formula  space group  case  theory  remark  result  measured
Ni3Si  I-4  -  DFT (r2SCAN)  -  elastic shear modulus 59 GPa; elastic modulus (E) 161 GPa  Ni3Si (Pm-3m): Young's modulus 139.3 GPa
ordered Mg₀.₂₅Hg₀.₇₅S  No. 215  -  hybrid DFT (HSE06)  -  calculated minimum vertical gap between the valence and conduction bands 1.37 eV  -
Ag2 Te3 Zr1  No. 12  -  r2SCAN+rVV10  -  density ρ 6.87 g cm⁻³; decomposition energy (negative if stable) 7 meV/atom; E_coh per atom 3.87 eV/atom  -
Au1 Br4 Tl1(11-1) surface  No. 15  -  r2SCAN+rVV10  -  specific surface energy 0.20 J/m^2  -
F48 Se7 Ta1(2-1-13) surface  No. 148  -  r2SCAN+rVV10  -  specific surface energy 0.08 J/m^2  -
In1 O6 Ru1 Sr2(111) surface  No. 12  -  DFT (r2SCAN)  -  specific surface energy 1.26 J/m^2  -
wurtzite-derived Zn₂PN₃  -  -  DFT (r2SCAN)  -  effective electron mass m_n* in the direction of lowest mass 0.31 m0; largest principal value of the conduction-band effective mass tensor 0.38 m0; interband spacing to the next-higher band at the electron band edge 2.01 eV; minimum interband spacing to the next-higher band over near-edge electron states 1.92 eV; magnitude of the exchange splitting of the conduction band edge 0.00 eV; minimum eigenvalue of the hole effective-mass tensor 0.65 m0  -
Co10 Cr1 Mn4 Si5  No. 166  -  DFT (r2SCAN)  -  bulk modulus B 238 GPa  -
Co4 O8 Sr1  No. 166  -  hybrid DFT (HSE06)  the magnetic order is undecided  largest local moment 1.00 μB; magnetisation μ_0M 0.15 T; energy gain of the FM state over the most stable alternative spin configuration -1 meV per magnetic atom  -
WRu3  Pm-3m  no spin  DFT (r2SCAN)  -  V/N 14.1 A^3/atom  -
Ba3 O2  No. 109  -  r2SCAN+rVV10  -  magnetic moment per atom 0.00 μB per atom  -
As1 Li1 Ni1 O4(121) surface  No. 74  -  DFT (r2SCAN)  -  specific surface energy 1.19 J/m^2  -
KCaBr3  Pnma  -  G0W0 with spin-orbit coupling  -  calculated E_gap 7.39 eV  -
Cl5 La1 Sr1  No. 15  -  DFT (r2SCAN)  -  formation energy from the elements -2.77 eV/atom  -
AlB2-type TiB2  P6/mmm  dilute Ag solute  DFT (r2SCAN)  -  solution energy of Ag 3.69 eV; enthalpy of solution of Ag at saturation 3.69 eV; change in crystal volume on incorporating a single silver impurity 5.3 Å^3  -
Nd1 Ni1 Sb1  No. 216  -  DFT (r2SCAN)  4f moments left out  magnetic moment per atom 0.00 μB per atom  -